crystal & case & theory & remark & ΔH$_f$ (q = +2) [eV] & ΔH$_f$ (q = 0) [eV] & ΔH$_f$ (q = -1) [eV] \\
\hline
C_i near the Al$_2$O$_3$/4H-SiC(0001) interface & 4.4 Å into the amorphous Al2O3 from interface 2, the C face, (000-1), of 4H-SiC against Al2O3, bonded to 1 Al + 2 O at charge +2, bonded to 3 Al + 1 O at charge -2, Fermi level at the VBM of 4H-SiC, against graphite & HSE06 & one site in one model; includes a wider rearrangement of the stack; not checked against measurements & 1.25 & 4.26 & 6.11 \\